Cl-Si(100) surface (2×1, 1 Cl on each dimer atom), etch step (*Si)2(*SiCl)SnCl → the surface without it + SnCl2(g) (SnCl2 leaving, with its neighbour's Cl; Sn in place of the reacting Si atom), lateral cell size: 1.18 nm²
functional: r2SCAN+rVV10
remark: its k-points omit Γ, so the gap may be too wide
slab HOMO energy vs. vacuum before the reaction step: -6.24 eV
E_LUMO − E_vac of the slab before reaction: -4.77 eV

α-cristobalite SiO2(101) with 4.9 single silanols per nm², band of the symmetric C-H stretch of CH3 bonded to C (3 modes per cell) at the reacting site after the step O-HfCl3* + tBuOH → O-HfCl2(OtBu)* + HCl (earlier: HfCl4 binds at O-H and loses Cl as HCl), 1.6 nm² cell
functional: r2SCAN+rVV10
remark: not checked against measurements; the product may have lower forms
out-of-plane IR intensity per cell: 4.1 km/mol

amorphous ternary oxide containing gallium and zinc in a mole ratio of 5 to 1, Ga atom (bonded to 4 O; to 5 O without the defect; 3.89 Å from the defect) at an O vacancy (charge 0; the missing O was bonded to 2 Ga and 1 Zn; nearest metals Zn at 1.6 Å, Ga at 1.7 Å, Ga at 1.7 Å, Ga at 3.2 Å and Ga at 3.7 Å)
functional: r2SCAN
remark: not checked against measurements; a learned potential made the glass; with the core hole its sign may differ
initial-state Ga 1s core-level shift (CLS) from the mean Ga binding energy in the defect-free film: 0.12 eV
Ga 1s BE shift (initial state only, same atom, defective minus pristine): 0.06 eV

O-site F in amorphous In-Zn mixed oxide ([In]:[Zn] = 1:3), O site, d(O–Zn) = 1.99, 2.02 Å and d(O–In) = 2.13, 2.30 Å in the pristine structure
functional: HSE06 (relaxed in HSE06)
remark: a learned potential made the glass; not checked against measurements; one site in one model; one of its charges may have a lower form; includes a lasting rearrangement of the glass
Ec − ε(-/+): -1.08 eV

amorphous phase of In-Ga-Zn-O with 3:1:1 cation stoichiometry, O atom (bonded to 4 In; 3.55 Å from the defect) at interstitial H (charge +1; as a hydroxyl; nearest metals Zn at 2.4 Å, In at 2.6 Å, In at 2.7 Å, In at 2.8 Å and In at 3.4 Å)
functional: r2SCAN
remark: such values missed their lab check; a learned potential made the glass
¹⁷O C_Q: -1.73 MHz
η (EFG): 0.36

O vacancy near the interfaces of HfO₂ over SiO₂ on Si(110), SiO₂ side of interface 1 between the upper Si(110) surface and amorphous SiO₂, depth 0.2 Å, site coordinated to 2 Si
functional: HSE06
remark: one site in one model; one charge is only metastable; this method missed its lab check; includes rebonding
ΔQ (0/-1): 19.6 amu^½ Å

2H-aluminum nitride, Co on the Al site, charge +1, spin 5/2, about C3v symmetry, nucleus: N with 4 Al at 1.88 to 1.91 Å, 3.08 Å from the atom with the most spin
functional: DD-PBE0 on HSE06 geometries
¹⁴N isotropic hyperfine coupling constant: -0.36 MHz
dipolar hyperfine coupling T of ¹⁴N (A∥ = A_iso + 2T): 0.14 MHz
CQ(¹⁴N): -0.01 MHz
spin density integrated over the atom's Voronoi cell: 0.003 electrons

first transition state encountered when HF and H₃O⁺ jointly cleave the Ge-Si bond of GeH₂(SiH₃)-SiH₃ (a cluster representing SiGe) in aqueous solution, 3 further explicit waters, etchant at 1 mol/L, its parts already together, dissociative path; at this point: Ge-Si breaks and 2 H transfers
functional: ωB97M-V/SMD//B3LYP-D4
Ge-Si Wiberg bond order (bond to the leaving group): 0.47
q_IAO(central Ge): 0.27 e
IAO partial charge of the leaving silicon atom: 0.63 e